DFT results

Calculations on the reaction Ni(tmeda)* → Ni* + tmeda* on Ni/Si-terminated NiSi(010) (axes b < a < c) (tmeda: tetramethylethylenediamine) with rev-vdW-DF2 yield a breaking Ni-N bond distance at the TS of 2.93 Å, a ν‡ (magnitude of the imaginary frequency, fixed slab) of 53 cm-1, a net adsorbate charge at the transition state from Bader analysis of -0.34 e and a ΔE_ZPE‡ for the forward reaction of -0.03 eV.